When the Ti-Al-Ir-Co compound TiAlIr2Co8 (P-4m2) is calculated with revTPSS (remark: doubtful: it includes the strain energy of another functional's geometry), the mixing enthalpy with respect to F-43m TiIrCo4 and F-43m AlIrCo4 is 1.120 meV/atom.